Calculated properties

## amorphous InGaZnO4 generated with a cooling rate of 3 K/ps, Ga atom (bonded to 4 O; 3.06 Å from the defect) at interstitial H (charge -1; as a hydroxyl; nearest metals Zn at 2.5 Å, Ga at 2.7 Å, Ga at 2.8 Å, Zn at 2.8 Å and In at 2.9 Å)
HSE06 on r2SCAN geometries results
remark: such values missed their lab check; a learned potential made the glass; metals trap two of the electrons, and in HSE06 such forms are almost never as stable as charge +1; the sign means little, as η is near 1
C_Q (e²qQ/h) of ⁷¹Ga: -15.8 MHz